First-principles data

(100) Ge2Si surface [P2_1, No. 4], 11.7 Å slab, dangling bonds saturated with H / HSE06 / distance between the slab's top and bottom atomic planes, not counting H: 10.77 Å / smallest separation between two non-hydrogen atoms: 2.345 Å
In2SnSiO6 [P31m, No. 157] / HSE06+BSE / R(589 nm): 13.26 % / real refractive index (589 nm): 2.145
FrCsH2O2 [Cm, No. 8] / LDA / calculated electronic band gap: 2.93 eV
AgGeSiP3 [Cm, No. 8] / PBEsol / E_f: -0.07 eV atom⁻¹
MgGa2GeN4 [Pmm2] / HSE06 / volume per atom: 11.6 A^3/atom
(110) Co2NiGa3 surface [P4/mmm, No. 123], film thickness 7.9 Å / r2SCAN+rVV10 (remark: doubtful: it includes the strain energy of another functional's geometry) / surface energy σ: 1.73 J/m^2
CrRu [Pm-3m, No. 221] / r²SCAN / magnetic moment: 1.08 μB per atom
tetragonal antiperovskite Li2HOCl / LDA / elastic modulus C13: 28.76 GPa / elastic modulus C33: 36.10 GPa / elastic modulus C44: 24.12 GPa / Poisson's ratio from the Hill-averaged bulk and shear moduli: 0.290
RuFeAl2 [Fm-3m], Pb substituting for Al, 1 in 16 / PBEsol (remark: doubtful: two programs disagree under PBEsol) / substitution energy E_sub: 2.96 eV
HfAlC2 [P4/mmm, No. 123], neutral Hf monovacancy (VHf), 32-atom supercell, elemental reference states / PET-OMAD-S (machine-learned potential) / formation energy: 9.04 eV
(001) WSi2O6 surface [C2/c, No. 15], film thickness 4.8 Å / r2SCAN+rVV10 (remark: doubtful: the gap is so narrow that the bands may be crossed or inverted) / calculated electronic band gap: 0.12 eV
ordered Hf0.5Ti0.5Se2 [C2/m, No. 12], 2D slab, N = 2 layers / LDA / electron work function: 5.63 eV